Task: estimate the HSE result for Sr(BrO<sub>3</sub>)<sub>2</sub>·H<sub>2</sub>O (C2/c).
Answer: calculated band gap 5.94 eV